When the initial uptake of bis(cyclopentadienyl)ruthenium with no inhibitor on bare TiN(100) versus amorphous SiO2 with 4.1 OH per nm² (precursor at 10 Pa) is calculated with transition-state theory on r2SCAN+rVV10 (no better than guessing on published processes) (remark: this method missed its lab check on sticking probabilities; first steps on ideal surfaces, not a film's selectivity; one patch of a glass that a learned potential made; the limits are for a further step that takes 1 s or no time; the slab has a lower form; this approach missed its lab check on selectivity; uptake on TiN(100) may be too high), the lower limit of log10 of the uptake rate on TiN(100) over that on SiO$_{2}$ at 150 °C is 6.5, the lower limit of log10 of the uptake rate on TiN(100) over that on SiO$_{2}$ at 250 °C is 4.5, the lower limit of log10 of the uptake rate on TiN(100) over that on SiO$_{2}$ at 350 °C is 3.1, the upper bound of the log10 uptake-rate ratio of TiN(100) to SiO$_{2}$ at 150 °C is 12.5, the upper bound of the log10 uptake-rate ratio of TiN(100) to SiO$_{2}$ at 250 °C is 9.3 and the upper bound of the log10 uptake-rate ratio of TiN(100) to SiO$_{2}$ at 350 °C is 7.2.